{"compound": "Zr₂Ga", "space_group": "I4/mcm", "system": "after r2SCAN structural relaxation", "method": "r2SCAN + spin-orbit coupling + Boltzmann transport with a constant mean free path", "remark": "the same calculation in r2SCAN missed its lab check", "low-field ordinary Hall constant at 295 K for a field applied along the a direction (positive if hole-like) [×10⁻¹⁰ m³/C]": 0.737, "ordinary Hall coefficient R0 in the low-field limit (T = 295 K, H ∥ c, negative for electrons) [×10⁻¹⁰ m³/C]": 3.62, "direction-averaged initial slope dρ_H/dB of the ordinary Hall resistivity at 295 K (negative if electron-like) [×10⁻¹⁰ m³/C]": 1.70}
{"compound": "Y3NiAl3Ge2", "space_group": "P-62m", "system": "r2SCAN structure", "method": "r2SCAN + spin-orbit coupling + Boltzmann transport with a constant mean free path", "remark": "the same calculation in r2SCAN missed its lab check; a component's sign depends on the scattering that is assumed", "low-field ordinary Hall constant at 295 K for a field applied along the a direction (positive if hole-like) [×10⁻¹⁰ m³/C]": -0.550, "ordinary Hall coefficient R0 in the low-field limit (T = 295 K, H ∥ c, negative for electrons) [×10⁻¹⁰ m³/C]": -0.797, "direction-averaged initial slope dρ_H/dB of the ordinary Hall resistivity at 295 K (negative if electron-like) [×10⁻¹⁰ m³/C]": -0.632}
{"compound": "beta1-Ni₃Si", "system": "after r2SCAN structural relaxation", "method": "HSE06 + Boltzmann transport with a constant relaxation time", "remark": "the same calculation in r2SCAN missed its lab check on Hall coefficients for a constant mean free path; the mean Hall coefficient's sign depends on the scattering that is assumed", "low-field ordinary Hall constant at 295 K (positive if hole-like) [×10⁻¹⁰ m³/C]": -15.0}
{"compound": "B2 MgTl", "space_group": "Pm-3m", "system": "r2SCAN structure", "method": "r2SCAN + Boltzmann transport with a constant relaxation time", "remark": "this method missed its lab check on Hall coefficients for a constant mean free path", "low-field ordinary Hall constant at 295 K (positive if hole-like) [×10⁻¹⁰ m³/C]": -0.428}
{"compound": "MgNi2P", "space_group": "Pnma", "system": "r2SCAN structure, axes c < b < a", "method": "r2SCAN + Boltzmann transport with a constant mean free path", "remark": "this method missed its lab check; a component's sign depends on the scattering that is assumed; the bands' parts of the mean Hall coefficient nearly cancel, so unequal scattering could change even its sign; so anisotropic that a polycrystal's value can lie far from the mean", "low-field ordinary Hall constant at 295 K for a field applied along the a direction (positive if hole-like) [×10⁻¹⁰ m³/C]": 1.28, "low-field ordinary Hall constant at 295 K for a field applied along the b direction (positive if hole-like) [×10⁻¹⁰ m³/C]": 1.20, "ordinary Hall coefficient R0 in the low-field limit (T = 295 K, H ∥ c, negative for electrons) [×10⁻¹⁰ m³/C]": -2.88, "direction-averaged initial slope dρ_H/dB of the ordinary Hall resistivity at 295 K (negative if electron-like) [×10⁻¹⁰ m³/C]": -0.135}
{"compound": "SrPtSn", "space_group": "Pnma", "system": "r²SCAN geometry, b < a < c setting", "method": "r2SCAN + spin-orbit coupling + Boltzmann transport with a constant mean free path", "remark": "the same calculation in r2SCAN missed its lab check; the mean Hall coefficient's sign depends on the scattering that is assumed", "low-field ordinary Hall constant at 295 K for a field applied along the a direction (positive if hole-like) [×10⁻¹⁰ m³/C]": 1.42, "low-field ordinary Hall constant at 295 K for a field applied along the b direction (positive if hole-like) [×10⁻¹⁰ m³/C]": -2.76, "ordinary Hall coefficient R0 in the low-field limit (T = 295 K, H ∥ c, negative for electrons) [×10⁻¹⁰ m³/C]": 0.075, "direction-averaged initial slope dρ_H/dB of the ordinary Hall resistivity at 295 K (negative if electron-like) [×10⁻¹⁰ m³/C]": -0.421}
{"compound": "cementite-type Pd₃P", "system": "crystal structure from r2SCAN, cell edges c, a, b in order of increasing length", "method": "r2SCAN + Boltzmann transport with a constant relaxation time", "remark": "this method missed its lab check on Hall coefficients for a constant mean free path", "low-field ordinary Hall constant at 295 K for a field applied along the a direction (positive if hole-like) [×10⁻¹⁰ m³/C]": 0.361, "low-field ordinary Hall constant at 295 K for a field applied along the b direction (positive if hole-like) [×10⁻¹⁰ m³/C]": -1.08, "ordinary Hall coefficient R0 in the low-field limit (T = 295 K, H ∥ c, negative for electrons) [×10⁻¹⁰ m³/C]": -2.47, "direction-averaged initial slope dρ_H/dB of the ordinary Hall resistivity at 295 K (negative if electron-like) [×10⁻¹⁰ m³/C]": -1.06}
{"compound": "CaAuIn", "space_group": "Pnma", "system": "r²SCAN geometry, b < a < c setting", "method": "LAK + Boltzmann transport with a constant mean free path", "remark": "the same calculation in r2SCAN missed its lab check", "low-field ordinary Hall constant at 295 K for a field applied along the a direction (positive if hole-like) [×10⁻¹⁰ m³/C]": 0.457, "low-field ordinary Hall constant at 295 K for a field applied along the b direction (positive if hole-like) [×10⁻¹⁰ m³/C]": -4.91, "ordinary Hall coefficient R0 in the low-field limit (T = 295 K, H ∥ c, negative for electrons) [×10⁻¹⁰ m³/C]": -3.93, "direction-averaged initial slope dρ_H/dB of the ordinary Hall resistivity at 295 K (negative if electron-like) [×10⁻¹⁰ m³/C]": -2.79}